With GGA-PBEsol, we obtain for Sn3GeO8 (space group Cmmm, orthorhombic) a formation energy from the elements of -1.71 eV per atom.
Calculations on Ta2NbN3 (space group P-6, hexagonal) with LDA (remark: doubtful: it includes the strain energy of another functional's geometry) yield a formation energy from the elements of -1.52 eV per atom.